Computed values

formula  space group  system  theory  workfunction [eV]  experiment
Nb2Pt3  Immm  (110) slab  r²SCAN  4.86  -
tetragonal Fe2B  -  (111) slab  r²SCAN  4.31  Fe2B (I4/mcm): work function 3.3 eV
HfIn  P4/mmm  (101) slab  r²SCAN  4.23  -
Sc2PdAg  P4/mmm  (103) slab  r²SCAN  3.50  -
CaCu  Pnma  (101) slab  r2SCAN+rVV10  2.61  -
Co3Ga  P6_3/mmc  (10-10) slab  r²SCAN  4.73  -
LiPdSn4  I4/mcm  (114) slab  r2SCAN+rVV10  4.12  -
Mn3Sn  Pm-3m  (111) surface  r²SCAN  4.16  -
ScRh3Ga2  Cmmm  (010) slab  r²SCAN  4.76  -
NdIr2  Fd-3m  (331) slab  GGA-PBEsol  3.57  -
Ba2GaSnN  P2_1/m  (012) slab  r²SCAN  2.84  -
Sc4Mg3Cu  P4/mmm  (104) slab  GGA-PBEsol  3.75  -
ZrAu3  Pmmn  (100) slab  r2SCAN+rVV10  4.74  -
Y2Cu2Ag  Cmmm  (041) slab  r²SCAN  3.42  -
ScTaN2  P6_3/mmc  (10-11) slab  r²SCAN  3.45  -
Pd8Au3  C2/m  (51-1) slab  r²SCAN  5.28  -
ZrSiTe  P4/nmm  (001) slab  rev-vdW-DF2  4.95  -
Sc2OsRh  Fm-3m  (331) slab  r2SCAN+rVV10  3.97  -
ZnAl3  Pm-3m  (221) surface  r²SCAN  4.09  -
CuHgSe2  I-42d  (110) slab  r²SCAN  5.65  -
C16 Zr2Ni  I4/mcm  (111) surface, no spin  r²SCAN  3.66  -
BiIn2Te3  Immm  (001) slab  r²SCAN  4.48  -
Sc5GeTe4  I4/m  (001) slab  r²SCAN  3.37  -
SrNi2Ge  P6_3/mmc  (0001) slab, without spin polarization  GGA-PBEsol  2.22  -